Calculated properties

VCl3 in R-3c / PET-OMat-S (machine-learned potential) / formation energy: -1.36 eV per atom; vs lab value: VCl3 (R-3): formation enthalpy = -1.51 eV/atom (298 K)
PbSn4Se5 in R-3m / rSCAN (remark: doubtful: it includes the strain energy of another functional's geometry) / formation energy: -0.46 eV per atom
Ru2AgGa4 in I4/mmm / BEEF-vdW / density of states within about 0.2 eV of the Fermi level: 0.500 states/eV per atom
CoAl3 in P63/mmc / DFT-PBEsol / volume: 13.8 Å³ per atom
Cu2ZnSiS2Se2 in Fmm2, -3% biaxial strain in the (001) plane / DD-r2SCANH / computed smallest direct gap: 2.318 eV
Al4N3P in Pm / PET-OMat-S (machine-learned potential) / bulk modulus: 145 GPa
CsNaMg2Sb2 in P4mm / DFT-PBEsol / elastic Debye temperature: 162.2 K
ZrIr2Zn in P4/mmm, -1.5% biaxial strain in the (110) plane / DFT (r2SCAN) (remark: without LO-TO splitting) / highest zone-center phonon: 235 cm⁻¹
MgFeO2 in P4/mmm / DFT-PBEsol / density of states within about 0.2 eV of the Fermi level: 0.570 states/eV per atom / mean Fermi velocity: 2.305 10⁵ m/s / spin polarisation near the Fermi level: -85.19 % / shear modulus (Hill average): 82.34 GPa / Young's modulus (Hill average): 213.0 GPa / elastic constant C11: 282.4 GPa
L12 Pt3In in Pm-3m / DFT-PBEsol (remark: without LO-TO splitting) / highest zone-center phonon: 187 cm⁻¹
ordered Mg0.75Zn0.25O in Cmmm / HSE06+BSE / refractive index at 589 nm with excitons: 1.896
ordered Sn0.75Ge0.25Te in Pm / DFT (r2SCAN) / computed band gap: 0.30 eV
ZnInGaTe2S2 in P1 / DFT-PBEsol / lowest optical phonon at the zone centre (negative if imaginary): 64.66 cm⁻¹
GeSn4S5 in R-3m / DFT (r2SCAN) / formation energy: -0.35 eV per atom
ScTiNi4Al2 in P4/mmm / DFT (r2SCAN) / resistivity from phonons at 300 K (in the basal plane): 27.59 μΩ cm / resistivity from phonons at 300 K (along c): 25.29 μΩ cm / electron-phonon coupling constant λ: 0.446 / electrons' mean free path at 300 K: 4.494 nm
SrCaPd2O6 in Amm2 / DFT (r2SCAN) / formation energy: -1.64 eV per atom